First-principles data

LAK on r2SCAN geometries run on amorphous In-Ga mixed oxide with a molar In-to-Ga ratio of 2:1, O atom (bonded to 1 In and 2 Ga at 1.88 to 2.14 Å), quenched structure 4, no defects (remark: such values missed their lab check; a learned potential made the glass) finished: C_Q (e²qQ/h) of ¹⁷O = 3.46 MHz
DFT (r2SCAN) run on α-Al2O3 (R-3c), interstitial Fe, net spin 3 μB at charge +1 and 2 μB at charge 0 (remark: such barriers missed their lab check, and real ones can be far lower) finished: E_b (Marcus), electron capture, q = +1 = 0.02 eV